DFT results

Q: What does r²SCAN give for B on C's site next to Sc on Si's site in 4H-SiC [P63mc] (remark: B_C–Sc_Si can rearrange into a lower defect)?
A: The lowest energy found at a separation of 3.15 Å relative to the nearest-neighbor pair (charge state -2) is -1.19 eV, the lowest energy found at a separation of 3.61 Å relative to the nearest-neighbor pair (charge state -2) is -0.86 eV and the lowest energy found at a separation of 4.4 Å relative to the nearest-neighbor pair (charge state -2) is -0.79 eV.